compound, space group, theory, remark, energy relative to the composition-weighted average of Na2HOCl and Na2HOBr in their P21/m forms [meV atom⁻¹]
Na4H2O2BrCl, "Pm, #6", SCAN0, doubtful: it includes the strain energy of another functional's geometry, 3.559